Relaxed structures from a DFT study of interstitial H in amorphous In-Hf oxide (In:Hf = 5:1)

They can include metastable forms and reference structures, such as a clean host or a free molecule. Learned potentials proposed many of the starting structures, and made any amorphous part.

A periodic cell (HHf10In50O95, charge +1), relaxed in r2SCAN:
156
Lattice="12.6233 0 0 0 12.6233 0 0 0 12.6233" pbc="T T T"
O 3.042 0.139 0.115
O 11.846 7.207 0.138
In 7.544 8.944 0.117
In 11.254 12.258 0.106
O 9.9 5.347 0.172
O 2.325 4.162 0.251
In 10.105 3.171 0.422
O 3.385 7.069 0.418
In 7.872 5.802 0.52
O 3.971 10.096 0.463
In 3.153 2.277 0.6
In 1.342 6.928 0.577
O 10.872 10.232 0.646
O 1.052 1.78 0.813
Hf 6.251 2.999 0.894
O 5.684 5.116 0.861
In 7.789 12.192 0.985
In 0.498 3.831 1.226
In 2.193 10.996 1.217
O 9.08 7.811 1.291
O 8.309 3.086 1.376
O 1.144 9.012 1.371
O 8.173 10.298 1.643
O 11.011 0.985 1.704
O 4.756 1.82 1.763
O 6.146 8.145 1.761
O 5.783 11.791 1.822
In 4.69 6.532 1.941
In 10.604 6.242 2.002
O 11.188 3.995 2.139
O 0.894 5.722 2.281
Hf 9.898 9.413 2.26
In 5.054 9.865 2.404
In 0.384 0.89 2.624
O 8.371 5.794 2.617
O 0.865 11.501 2.749
O 8.26 0.087 2.951
O 6.312 3.359 2.952
O 11.251 7.965 3.055
O 3.483 11.096 3.107
In 4.611 0.428 3.271
In 0.342 9.33 3.268
In 8.241 3.891 3.433
O 3.329 7.266 3.363
O 0.559 2.79 3.482
O 11.085 10.518 3.536
In 10.051 0.673 3.631
O 2.47 1.058 3.554
In 7.425 7.476 3.613
O 3.172 4.266 3.918
O 5.698 6.153 3.968
O 8.633 9.187 4.026
Hf 1.917 5.947 4.09
O 10.697 5.587 4.171
O 9.72 2.659 4.332
Hf 11.581 3.831 4.299
O 5.782 9.059 4.29
In 7.751 11.144 4.256
O 11.851 0.367 4.634
In 5.252 3.99 4.601
In 1.975 11.906 4.625
O 5.883 12.139 4.712
O 0.847 7.683 4.79
Hf 2.237 2.699 4.892
O 4.35 2.067 5.064
O 0.72 4.624 5.142
Hf 4.523 7.448 5.134
In 11.432 7.214 5.199
O 0.732 10.307 5.219
O 7.478 4.082 5.442
O 9.5 11.884 5.378
Hf 11.303 10.911 5.519
O 7.939 6.953 5.702
O 3.042 6.263 5.813
O 3.651 9.142 5.775
In 5.242 10.476 5.919
O 3.585 11.979 5.968
O 1.398 1.137 6.126
O 10.724 9.004 6.111
O 11.349 3.281 6.249
O 7.382 10.493 6.308
In 5.303 0.875 6.52
In 8.795 2.684 6.479
In 8.534 8.803 6.507
In 1.797 8.848 6.605
O 7.323 1.138 6.669
In 11.865 1.22 6.705
O 5.229 4.54 6.693
H 3.05 11.535 6.706
O 2.342 3.451 6.901
Hf 6.953 5.585 6.931
O 5.528 7.178 6.897
O 11.774 6.2 7.003
O 11.987 11.771 7.245
In 0.248 4.358 7.406
In 8.578 12.181 7.365
O 9.902 1.254 7.563
In 3.443 5.18 7.65
O 8.666 4.389 7.776
O 2.398 10.683 7.786
O 5.339 11.405 7.867
O 9.23 7.593 8.124
O 0.348 8.927 8.12
In 2.049 1.736 8.185
O 2.796 7.616 8.151
O 9.553 10.378 8.19
O 4.051 1.154 8.252
In 10.242 5.728 8.281
O 0.064 2.258 8.411
In 10.945 8.797 8.53
In 4.76 8.076 8.686
O 1.621 5.257 8.766
In 0.493 10.977 8.797
O 6.673 8.863 8.917
O 6.809 5.793 9.023
Hf 3.699 11.659 9.035
O 11.571 4.52 9.396
In 1.153 7.282 9.5
O 7.966 12.101 9.472
O 6.827 2.392 9.572
O 1.8 12.435 9.56
O 4.147 4.381 9.715
O 11.629 7.253 9.826
In 6.39 10.713 9.784
In 8.042 4.113 9.871
In 7.966 7.464 9.895
In 4.774 2.237 10.028
O 4.24 9.944 9.985
In 11.44 2.557 10.1
O 11.604 10.265 10.21
O 9.383 5.8 10.269
In 9.541 10.861 10.329
O 2.337 2.289 10.384
O 4.363 7.097 10.473
O 4.907 12.613 10.465
In 2.212 4.368 10.73
In 7.965 1.127 10.787
O 9.454 2.647 10.907
O 8.803 9.073 10.997
O 11.904 0.81 11.078
O 1.534 8.65 11.128
In 5.411 5.458 11.195
Hf 11.318 5.787 11.26
O 0.911 5.907 11.28
In 1.335 0.626 11.462
In 3.592 8.636 11.644
O 7.136 4.266 11.749
O 6.958 7.11 11.775
O 6.617 10.719 11.888
O 9.265 12.314 11.935
O 4.772 2.924 12
O 11.879 3.784 11.989
In 12.399 9.341 12.114
O 0.616 11.417 12.409
In 4.998 12.031 12.472
O 6.816 1.103 12.563

A periodic cell (HHf10In50O95, charge +1), relaxed in HSE06:
156
Lattice="12.6233 0 0 0 12.6233 0 0 0 12.6233" pbc="T T T"
O 3.045 0.133 0.115
O 11.866 7.231 0.108
In 7.55 8.95 0.091
In 11.255 12.259 0.118
O 2.328 4.128 0.224
O 9.899 5.384 0.179
In 10.087 3.236 0.411
O 3.372 7.091 0.424
In 7.865 5.819 0.527
O 3.956 10.091 0.458
In 3.166 2.263 0.6
In 1.338 6.938 0.574
O 10.891 10.234 0.64
O 1.073 1.783 0.849
Hf 6.251 3.008 0.893
O 5.68 5.132 0.853
In 7.788 12.197 0.985
In 0.508 3.828 1.206
In 2.186 10.988 1.212
O 9.074 7.812 1.282
O 8.312 3.131 1.381
O 1.142 9.016 1.378
O 8.194 10.302 1.57
O 11.037 0.934 1.744
O 4.755 1.834 1.785
O 6.138 8.155 1.759
O 5.781 11.787 1.795
In 4.691 6.55 1.927
In 10.576 6.242 2.019
O 11.211 3.996 2.127
Hf 9.893 9.41 2.242
O 0.932 5.703 2.256
In 5.064 9.871 2.394
In 0.391 0.88 2.642
O 8.355 5.811 2.623
O 0.882 11.496 2.752
O 8.287 0.049 2.948
O 6.313 3.376 2.957
O 11.242 7.954 3.036
O 3.501 11.095 3.088
In 4.618 0.42 3.261
In 0.327 9.314 3.263
In 8.229 3.914 3.443
O 3.342 7.244 3.366
O 0.553 2.755 3.529
O 11.098 10.486 3.533
In 10.048 0.689 3.641
O 2.48 1.031 3.585
In 7.404 7.489 3.622
O 3.165 4.249 3.951
O 5.699 6.158 3.976
O 8.603 9.204 3.979
Hf 1.918 5.934 4.088
O 10.697 5.59 4.163
O 9.704 2.671 4.333
Hf 11.586 3.831 4.303
O 5.758 9.057 4.284
In 7.76 11.15 4.28
O 11.829 0.345 4.65
In 5.237 3.985 4.597
In 2.013 11.854 4.594
O 5.88 12.124 4.7
O 0.839 7.682 4.769
Hf 2.232 2.667 4.915
O 4.357 2.062 5.082
O 0.706 4.646 5.132
Hf 4.517 7.444 5.135
In 11.444 7.205 5.198
O 0.745 10.3 5.213
O 9.495 11.864 5.381
O 7.472 4.084 5.45
Hf 11.314 10.916 5.504
O 7.916 6.979 5.713
O 3.028 6.272 5.818
O 3.658 9.141 5.794
In 5.247 10.471 5.917
O 3.586 11.968 5.962
O 10.714 8.994 6.093
O 1.39 1.143 6.162
O 11.388 3.264 6.24
O 7.382 10.474 6.31
In 5.284 0.863 6.526
In 8.751 2.675 6.482
In 8.551 8.805 6.519
In 1.806 8.864 6.616
O 7.299 1.118 6.683
In 11.865 1.218 6.712
O 5.219 4.547 6.684
H 3.053 11.537 6.701
O 2.32 3.452 6.915
Hf 6.941 5.591 6.932
O 5.506 7.167 6.913
O 11.747 6.172 6.99
O 11.976 11.769 7.245
In 0.241 4.357 7.412
In 8.583 12.176 7.365
O 9.884 1.251 7.507
In 3.431 5.165 7.629
O 8.662 4.383 7.779
O 2.39 10.703 7.783
O 5.328 11.4 7.866
O 9.241 7.596 8.13
O 0.341 8.937 8.107
In 2.033 1.74 8.203
O 2.784 7.646 8.167
O 9.553 10.374 8.194
O 4.039 1.158 8.26
In 10.235 5.722 8.284
O 0.046 2.247 8.433
In 10.95 8.803 8.529
In 4.749 8.079 8.691
O 1.633 5.263 8.757
In 0.488 10.984 8.781
O 6.657 8.857 8.933
O 6.822 5.792 9.027
Hf 3.69 11.665 9.04
O 11.573 4.524 9.395
In 1.156 7.285 9.5
O 7.971 12.098 9.473
O 6.839 2.393 9.601
O 1.79 12.421 9.577
O 4.157 4.38 9.735
O 11.641 7.255 9.805
In 6.387 10.714 9.765
In 8.049 4.115 9.877
In 7.971 7.467 9.889
In 4.786 2.233 10.034
O 4.23 9.951 9.984
In 11.46 2.577 10.132
O 11.605 10.273 10.2
O 9.389 5.802 10.264
In 9.542 10.855 10.328
O 2.323 2.291 10.379
O 4.384 7.113 10.483
O 4.904 12.615 10.467
In 2.226 4.368 10.723
In 7.982 1.123 10.794
O 9.463 2.654 10.909
O 8.801 9.075 10.978
O 11.919 0.85 11.132
O 1.532 8.647 11.127
In 5.435 5.477 11.173
Hf 11.332 5.812 11.253
O 0.924 5.903 11.272
In 1.34 0.624 11.473
In 3.581 8.638 11.638
O 7.135 4.29 11.745
O 6.976 7.116 11.773
O 6.598 10.705 11.858
O 9.278 12.306 11.921
O 4.786 2.882 12.008
O 11.867 3.808 11.996
In 12.408 9.354 12.11
O 0.618 11.423 12.415
In 4.983 11.99 12.453
O 6.863 1.121 12.577

A periodic cell (Hf10In50O95), relaxed in r2SCAN:
155
Lattice="12.6233 0 0 0 12.6233 0 0 0 12.6233" pbc="T T T"
O 3.059 0.126 0.138
In 7.576 8.938 0.138
O 9.915 5.338 0.216
O 11.859 7.201 0.177
In 11.306 12.269 0.157
O 2.333 4.162 0.288
O 3.394 7.106 0.388
In 10.124 3.164 0.471
In 7.881 5.781 0.548
O 3.972 10.097 0.451
In 3.151 2.262 0.592
In 1.362 6.918 0.61
O 10.903 10.243 0.684
O 1.086 1.741 0.908
Hf 6.245 3.001 0.911
O 5.672 5.118 0.867
In 7.786 12.191 0.994
In 0.521 3.784 1.284
O 9.109 7.813 1.33
In 2.217 10.986 1.266
O 8.312 3.087 1.398
O 1.157 8.997 1.392
O 8.187 10.3 1.664
O 11.072 0.971 1.771
O 4.733 1.859 1.811
O 6.164 8.156 1.769
O 5.766 11.806 1.774
In 4.69 6.564 1.921
In 10.628 6.254 2.033
O 11.206 3.976 2.182
O 0.897 5.71 2.303
Hf 9.925 9.419 2.293
In 5.085 9.882 2.408
O 8.378 5.793 2.64
In 0.454 0.828 2.75
O 0.925 11.455 2.807
O 8.289 0.087 2.954
O 6.322 3.385 2.965
O 11.284 7.982 3.084
O 3.532 11.073 3.195
In 4.601 0.404 3.255
In 0.379 9.379 3.308
O 3.336 7.283 3.36
O 0.594 2.771 3.547
In 8.251 3.891 3.46
In 7.439 7.483 3.631
O 11.099 10.534 3.574
In 10.075 0.669 3.666
O 2.489 0.975 3.719
O 3.164 4.279 3.935
O 5.7 6.177 3.969
O 8.656 9.182 4.031
Hf 1.928 5.958 4.104
O 10.713 5.591 4.188
Hf 11.604 3.831 4.327
O 5.8 9.072 4.301
In 7.78 11.142 4.257
O 9.727 2.663 4.36
In 5.26 4.043 4.608
O 11.863 0.37 4.697
O 5.906 12.15 4.675
O 0.858 7.699 4.819
Hf 2.275 2.708 4.945
In 2.126 11.904 4.991
O 4.364 2.14 5.077
Hf 4.539 7.487 5.139
O 0.714 4.665 5.164
In 11.442 7.22 5.225
O 0.757 10.33 5.282
O 9.516 11.891 5.407
O 7.481 4.099 5.469
Hf 11.321 10.915 5.564
O 7.957 6.956 5.718
O 3.061 6.289 5.81
O 3.656 9.173 5.79
In 5.248 10.533 5.927
O 10.721 9.004 6.129
O 1.418 1.136 6.211
O 11.365 3.262 6.27
O 7.407 10.49 6.279
O 3.725 12.052 6.341
In 5.325 0.931 6.497
In 8.819 2.69 6.501
In 8.535 8.805 6.548
In 1.798 8.783 6.629
O 7.345 1.156 6.657
O 5.225 4.591 6.714
In 11.872 1.202 6.772
O 2.34 3.482 6.925
O 5.558 7.224 6.9
Hf 6.962 5.601 6.958
O 11.764 6.175 7.022
O 11.993 11.749 7.306
In 0.248 4.352 7.427
In 8.551 12.173 7.39
O 9.9 1.243 7.592
In 3.438 5.24 7.689
O 8.678 4.39 7.801
O 2.304 10.477 7.873
O 5.566 11.424 7.898
O 9.227 7.57 8.148
O 0.304 8.818 8.121
In 2.066 1.776 8.249
O 2.825 7.516 8.163
O 9.534 10.355 8.213
O 4.095 1.261 8.258
In 10.252 5.722 8.329
O 0.067 2.284 8.448
In 10.924 8.787 8.575
Hf 3.688 11.674 8.642
In 4.78 8.136 8.68
O 1.603 5.229 8.809
In 0.508 10.909 8.852
O 6.719 8.88 8.965
O 6.814 5.787 9.054
O 11.571 4.52 9.456
In 1.133 7.261 9.508
O 8.011 12.11 9.514
O 1.837 12.459 9.467
O 6.873 2.385 9.597
O 4.152 4.389 9.758
O 4.225 9.967 9.838
In 6.339 10.766 9.792
In 8.06 4.109 9.9
O 11.604 7.236 9.872
In 7.974 7.472 9.928
In 4.818 2.187 10.053
In 11.49 2.559 10.17
O 11.603 10.25 10.237
O 9.378 5.792 10.314
O 2.322 2.29 10.443
In 9.533 10.85 10.369
O 4.872 12.561 10.382
O 4.42 7.148 10.474
In 8.017 1.13 10.819
In 2.229 4.372 10.773
O 9.494 2.651 10.957
O 11.962 0.799 11.116
O 1.519 8.668 11.095
O 8.88 9.036 11.052
In 5.434 5.485 11.181
Hf 11.324 5.779 11.303
O 0.92 5.913 11.312
In 1.402 0.552 11.428
In 3.576 8.688 11.58
O 7.135 4.259 11.772
O 6.985 7.101 11.811
O 6.648 10.708 11.891
O 4.781 2.883 12.014
O 11.904 3.775 12.045
O 9.305 12.319 11.981
In 12.411 9.328 12.15
O 0.655 11.39 12.417
In 4.989 12.006 12.397
O 6.824 1.109 12.568

A periodic cell (HHf10In50O95, charge -1), relaxed in r2SCAN:
156
Lattice="12.6233 0 0 0 12.6233 0 0 0 12.6233" pbc="T T T"
O 3.195 0.144 0.178
O 11.887 7.2 0.175
In 7.214 8.915 0.213
O 9.974 5.299 0.328
In 11.755 12.406 0.332
O 3.43 7.069 0.417
O 3.999 10.053 0.38
O 2.458 4.047 0.49
O 10.987 10.318 0.487
In 10.195 2.947 0.568
In 7.982 5.89 0.551
In 1.384 6.988 0.653
O 1.063 1.629 0.831
O 5.714 5.191 0.83
O 8.476 10.496 0.792
Hf 6.291 3.059 0.873
In 3.226 2.146 0.987
O 8.912 7.9 1.081
In 7.864 12.465 1.116
In 2.236 11.01 1.157
In 0.559 3.735 1.278
O 8.323 2.939 1.39
O 1.133 9.068 1.434
O 10.981 1.143 1.711
O 5.939 11.606 1.736
O 5.087 1.67 1.79
O 6.038 8.11 1.827
In 4.61 6.44 2.015
In 10.883 6.175 2.086
Hf 9.774 9.444 2.107
O 0.405 11.644 2.103
O 11.229 3.925 2.219
O 0.798 5.79 2.322
In 4.964 9.837 2.432
O 8.428 5.905 2.687
In 0.723 0.886 2.898
O 6.351 3.583 2.899
O 11.155 8.11 2.897
O 3.429 11.116 2.957
O 8.33 0.105 3.057
In 0.069 9.725 3.127
O 2.766 1.446 3.201
In 4.579 0.331 3.276
O 0.803 2.975 3.343
In 8.326 3.934 3.407
O 8.22 9.411 3.431
O 3.277 7.256 3.48
O 10.776 10.729 3.537
In 10.231 0.504 3.644
In 7.326 7.498 3.685
O 3.275 4.394 3.983
O 5.639 6.164 4.046
O 10.862 5.487 4.181
Hf 1.832 5.948 4.182
H 1.578 12.148 4.171
O 9.664 2.634 4.337
Hf 11.651 3.583 4.298
O 5.497 9.035 4.355
In 7.805 11.268 4.397
O 11.913 1.266 4.541
In 5.358 3.982 4.635
O 5.85 12.145 4.707
Hf 2.387 2.786 4.856
O 0.763 7.508 4.985
O 4.425 2.085 5.064
O 0.78 4.451 5.226
Hf 4.45 7.397 5.245
O 0.369 10.101 5.169
In 11.37 7.096 5.319
O 7.579 4.174 5.44
O 9.624 11.98 5.492
O 10.163 8.699 5.639
O 7.553 7.074 5.824
O 2.935 6.271 5.925
Hf 11.04 10.489 5.929
In 1.658 11.876 5.883
In 5.188 10.552 5.954
O 1.453 1.36 6.207
O 7.325 10.452 6.228
O 11.235 3.425 6.339
O 3.851 9.001 6.427
In 8.919 2.741 6.454
O 3.715 12.081 6.474
In 5.397 0.974 6.563
O 7.446 1.158 6.638
In 1.465 8.719 6.675
In 11.835 1.389 6.759
O 5.383 4.232 6.776
In 8.297 8.77 6.843
O 2.523 3.531 6.908
Hf 6.951 5.469 7.021
O 12.186 11.975 7.022
O 11.898 6.191 7.145
O 5.192 6.72 7.151
In 0.399 4.398 7.416
In 8.674 12.266 7.507
O 12.193 9.332 7.61
O 9.724 10.376 7.649
O 2.002 10.633 7.647
O 9.947 1.341 7.738
In 3.656 5.107 7.74
O 8.715 4.399 7.835
O 5.651 11.569 7.903
In 2.166 1.909 8.249
O 9.268 7.483 8.178
O 4.175 1.317 8.291
O 2.361 7.789 8.289
O 0.14 2.393 8.422
In 10.343 5.682 8.383
In 4.482 8.218 8.477
O 6.71 8.767 8.633
Hf 3.696 11.726 8.64
In 0.291 11.096 8.822
O 1.81 5.123 8.9
In 10.667 8.893 9.027
O 6.841 5.666 9.138
O 1.852 12.514 9.343
O 6.94 2.318 9.633
O 11.662 4.562 9.563
O 4.154 9.973 9.639
In 6.477 10.652 9.579
O 8.253 11.89 9.643
In 1.144 6.999 9.707
O 4.284 4.35 9.844
In 7.905 7.395 9.866
In 8.144 4.048 9.953
O 11.706 7.271 9.966
In 4.893 2.122 10.167
In 11.586 2.56 10.198
O 4.406 7.168 10.326
O 11.58 10.368 10.303
O 2.428 2.3 10.394
O 9.425 5.797 10.377
O 4.76 12.529 10.37
O 9.077 9.013 10.554
In 8.175 1.062 10.758
O 9.572 2.664 10.918
In 2.431 4.294 10.97
O 12.145 0.789 11.08
In 5.508 5.535 11.147
O 1.591 8.453 11.237
In 1.615 0.592 11.377
Hf 11.323 5.718 11.396
In 9.549 10.779 11.396
O 0.975 5.73 11.47
In 3.664 8.651 11.544
O 6.416 10.392 11.608
O 6.954 7.134 11.738
O 7.207 4.292 11.811
O 4.741 2.863 12.113
O 11.899 3.721 12.113
In 12.538 9.352 12.085
O 0.914 11.301 12.103
O 9.492 0.061 12.183
O 6.8 1.01 12.4
In 5.107 11.961 12.37

A periodic cell (HHf10In50O95, charge -1), relaxed in HSE06:
156
Lattice="12.6233 0 0 0 12.6233 0 0 0 12.6233" pbc="T T T"
O 11.931 7.229 0.147
O 3.19 0.146 0.153
In 7.19 8.918 0.217
In 11.756 12.418 0.347
O 10.03 5.35 0.367
O 3.423 7.097 0.435
O 3.985 10.066 0.364
O 2.446 4.016 0.469
O 10.997 10.322 0.477
In 10.196 2.974 0.588
In 8.029 5.905 0.563
In 1.395 7.007 0.645
O 5.668 5.182 0.831
O 8.481 10.477 0.773
O 1.072 1.619 0.872
Hf 6.287 3.08 0.883
In 3.232 2.134 0.962
O 8.885 7.912 1.066
In 7.866 12.43 1.093
In 2.233 11.026 1.152
In 0.572 3.704 1.281
O 8.327 3.046 1.39
O 1.136 9.096 1.433
O 10.912 1.145 1.676
O 5.94 11.596 1.696
O 5.067 1.685 1.801
O 6.011 8.137 1.821
In 4.614 6.462 2.014
In 11.037 6.172 2.082
Hf 9.764 9.426 2.097
O 0.403 11.672 2.108
O 11.269 3.911 2.219
O 0.782 5.809 2.309
In 4.956 9.859 2.425
O 8.354 5.925 2.697
O 11.176 8.121 2.849
In 0.748 0.888 2.926
O 6.349 3.563 2.924
O 3.437 11.146 2.921
O 8.336 0.067 3.028
In 0.052 9.755 3.105
O 2.767 1.433 3.247
In 4.58 0.342 3.276
O 0.816 2.974 3.364
In 8.309 3.973 3.419
O 8.212 9.4 3.426
O 3.274 7.236 3.491
O 10.768 10.713 3.531
In 10.207 0.533 3.63
In 7.306 7.506 3.691
O 3.271 4.385 4.004
O 5.628 6.17 4.045
O 10.899 5.501 4.16
Hf 1.839 5.94 4.204
H 1.602 12.096 4.176
O 9.65 2.66 4.33
Hf 11.658 3.58 4.303
O 5.463 9.041 4.339
In 7.805 11.255 4.388
O 11.899 1.261 4.516
In 5.35 3.987 4.639
O 5.845 12.127 4.684
Hf 2.394 2.781 4.879
O 0.765 7.477 5.035
O 4.433 2.094 5.09
O 0.358 10.08 5.147
O 0.787 4.442 5.244
Hf 4.457 7.396 5.257
In 11.376 7.075 5.353
O 7.585 4.188 5.459
O 9.608 11.971 5.465
O 10.165 8.673 5.633
O 7.509 7.093 5.839
O 2.947 6.259 5.928
Hf 11.032 10.477 5.899
In 1.662 11.875 5.886
In 5.19 10.55 5.951
O 1.438 1.347 6.22
O 7.316 10.428 6.206
O 11.249 3.404 6.332
O 3.873 8.999 6.443
In 8.9 2.741 6.451
O 3.724 12.08 6.479
In 5.385 0.966 6.57
O 7.424 1.155 6.649
In 1.462 8.722 6.676
In 11.834 1.383 6.753
O 5.378 4.249 6.769
In 8.301 8.766 6.847
O 2.517 3.51 6.933
Hf 6.944 5.475 7.037
O 12.174 11.967 7.001
O 11.862 6.141 7.152
O 5.171 6.711 7.182
In 0.391 4.381 7.426
In 8.676 12.264 7.485
O 12.19 9.325 7.591
O 9.718 10.367 7.623
O 1.994 10.635 7.623
O 9.937 1.331 7.677
In 3.65 5.094 7.737
O 8.712 4.388 7.852
O 5.645 11.546 7.907
O 9.269 7.475 8.181
O 4.168 1.318 8.301
In 2.151 1.892 8.261
O 2.35 7.808 8.296
O 0.125 2.382 8.432
In 10.328 5.669 8.409
In 4.476 8.218 8.49
O 6.721 8.759 8.645
Hf 3.708 11.724 8.647
In 0.287 11.083 8.785
O 1.809 5.132 8.886
In 10.677 8.887 9.009
O 6.858 5.67 9.152
O 1.839 12.496 9.337
O 11.656 4.553 9.578
O 4.147 9.971 9.639
In 6.499 10.64 9.567
O 8.23 11.913 9.6
O 6.939 2.331 9.672
In 1.15 7 9.707
O 4.279 4.367 9.872
O 11.715 7.259 9.942
In 7.915 7.398 9.875
In 8.141 4.051 9.979
In 4.897 2.122 10.17
In 11.59 2.568 10.226
O 4.429 7.191 10.349
O 11.61 10.353 10.279
O 2.41 2.297 10.392
O 9.432 5.794 10.397
O 4.755 12.536 10.371
O 9.097 9.026 10.514
In 8.174 1.051 10.758
O 9.571 2.655 10.919
In 2.428 4.287 10.961
O 12.157 0.819 11.12
In 5.518 5.554 11.162
O 1.594 8.455 11.235
In 1.613 0.58 11.363
Hf 11.345 5.726 11.394
In 9.575 10.749 11.405
O 0.994 5.73 11.459
In 3.655 8.659 11.545
O 6.418 10.388 11.591
O 6.977 7.135 11.747
O 7.213 4.333 11.83
O 9.482 0.022 12.142
O 4.754 2.835 12.113
O 11.895 3.727 12.126
In 12.559 9.372 12.085
O 0.906 11.317 12.119
O 6.83 1.021 12.42
In 5.099 11.946 12.354

A periodic cell (Hf10In50O95), relaxed in r2SCAN:
155
Lattice="12.6233 0 0 0 12.6233 0 0 0 12.6233" pbc="T T T"
O 3.16 0.116 0.053
O 11.88 7.238 0.091
In 7.229 8.882 0.13
O 2.47 4.163 0.29
O 9.974 5.311 0.259
O 3.437 7.091 0.332
O 3.973 10.054 0.317
In 11.67 12.357 0.282
O 10.953 10.307 0.427
In 3.229 2.224 0.533
In 10.221 3.007 0.511
In 7.962 5.853 0.485
In 1.386 7.008 0.553
O 8.451 10.468 0.736
O 1.156 1.728 0.789
Hf 6.287 3.038 0.848
O 5.742 5.144 0.836
O 8.922 7.885 1.045
In 2.205 10.998 1.113
In 7.814 12.413 1.052
In 0.622 3.826 1.215
O 8.34 3.028 1.322
O 1.129 9.06 1.356
O 11.071 1.153 1.69
O 6.037 8.122 1.749
O 5.853 11.674 1.655
O 4.766 1.833 1.826
In 4.611 6.456 1.919
In 10.803 6.181 2.032
Hf 9.778 9.438 2.063
O 0.45 11.637 2.15
O 11.282 3.933 2.163
O 0.861 5.801 2.241
In 4.963 9.854 2.354
O 8.433 5.905 2.63
In 0.596 0.971 2.724
O 11.152 8.085 2.833
O 6.396 3.424 2.892
O 3.388 11.069 2.936
O 8.373 0.091 2.957
In 0.115 9.648 3.092
In 4.441 0.345 3.229
O 0.902 2.99 3.286
In 8.333 3.948 3.37
O 3.29 7.229 3.41
O 8.219 9.432 3.374
O 10.834 10.654 3.54
In 10.213 0.589 3.628
In 7.317 7.513 3.603
O 2.372 0.798 3.913
O 3.233 4.346 3.964
O 5.641 6.138 3.957
O 10.877 5.491 4.126
Hf 1.84 5.946 4.12
Hf 11.69 3.602 4.246
O 9.685 2.657 4.287
O 5.503 9.012 4.262
In 7.807 11.302 4.328
O 11.944 1.286 4.498
In 5.324 3.98 4.532
O 5.837 12.156 4.577
O 0.765 7.664 4.815
Hf 2.351 2.736 4.907
O 4.382 2.081 4.952
O 0.569 10.387 5.037
O 0.763 4.481 5.189
In 11.395 7.117 5.246
Hf 4.464 7.387 5.165
O 7.592 4.189 5.39
O 9.619 12.016 5.411
O 10.196 8.724 5.573
In 1.803 12.008 5.582
O 7.524 7.09 5.747
In 5.213 10.542 5.842
Hf 11.062 10.545 5.813
O 2.905 6.299 5.859
O 7.322 10.463 6.139
O 1.382 1.298 6.3
O 11.247 3.422 6.288
O 3.858 9.01 6.324
O 3.754 12.082 6.318
In 5.403 0.965 6.446
In 8.909 2.763 6.411
O 7.444 1.153 6.549
In 1.533 8.824 6.55
O 5.365 4.226 6.671
In 8.31 8.786 6.736
In 11.811 1.394 6.754
O 2.476 3.487 6.875
Hf 6.94 5.473 6.941
O 12.029 11.983 7.003
O 11.897 6.216 7.071
O 5.172 6.71 7.075
In 0.349 4.405 7.386
O 12.218 9.347 7.456
O 9.701 10.388 7.545
O 2.025 10.732 7.51
In 8.688 12.286 7.459
In 3.645 5.101 7.634
O 9.91 1.384 7.711
O 8.712 4.429 7.776
O 5.63 11.569 7.799
O 9.247 7.511 8.098
O 4.148 1.299 8.187
O 2.356 7.875 8.197
In 2.128 1.884 8.271
In 10.331 5.729 8.312
O 0.117 2.411 8.428
In 4.486 8.225 8.401
Hf 3.68 11.718 8.514
O 6.686 8.787 8.566
In 0.296 11.095 8.678
O 1.8 5.185 8.787
In 10.66 8.936 8.909
O 6.825 5.668 9.07
O 1.847 12.494 9.31
O 11.651 4.597 9.485
In 6.448 10.686 9.505
O 6.982 2.321 9.55
In 1.118 7.085 9.584
O 4.141 9.991 9.56
O 8.243 11.91 9.608
O 4.262 4.325 9.708
In 7.886 7.415 9.785
In 8.162 4.068 9.893
O 11.682 7.32 9.864
In 4.933 2.12 10.021
In 11.57 2.602 10.178
O 4.384 7.152 10.242
O 11.583 10.386 10.2
O 9.416 5.824 10.309
O 4.83 12.534 10.27
O 2.42 2.298 10.409
O 9.08 9.008 10.482
In 8.163 1.087 10.743
In 2.368 4.366 10.783
O 9.568 2.685 10.905
In 5.508 5.507 11.02
O 12.095 0.836 11.101
O 1.586 8.503 11.149
In 1.538 0.539 11.3
O 0.942 5.808 11.335
Hf 11.322 5.768 11.316
In 9.509 10.783 11.306
In 3.661 8.654 11.459
O 6.411 10.374 11.538
O 7.185 4.291 11.739
O 6.943 7.109 11.668
O 4.839 2.881 11.966
In 12.499 9.344 11.994
O 11.928 3.777 12.054
O 0.831 11.31 12.106
O 9.463 0.049 12.154
In 5.061 11.909 12.262
O 6.786 1.07 12.422
